DFT results

w-AlN
functional: hybrid DFT (HSE06)
theoretical smallest valence-to-conduction band separation at the same k-point: 5.62 eV
density: 3.28 g/cc
energy relative to the most stable decomposition products: -1506 meV/atom
measured: band gap = 6.2 eV (wurtzite, 300 K, direct), density = 3.26 g/cm³ (wurtzite, 300 K)

orthorhombic CdZn2TeIBr3 (Imm2, #44)
functional: hybrid DFT (HSE06)
theoretical smallest valence-to-conduction band separation at the same k-point: 2.52 eV